Calculated properties

formula, space group, system, functional, remark, result
As3 Ga1 In5 P3, #6, -, LDA, -, volume 25.2 Å³ per atom
As1 Cd2 P1 Se6, -, "neutral cadmium vacancy (site 2 of 2) in a sheet, 30-site supercell", LDA, doubtful, work function 6.00 eV
Al2 As10 Ga5 In3, #6, -, PET-OMat-S (machine-learned potential), -, bulk modulus 56 GPa
Mg1 O3 Ti1, -, "chlorine dopant on an oxygen site in a sheet, substitution level 1/18", PBEsol, doubtful, electron affinity 2.09 eV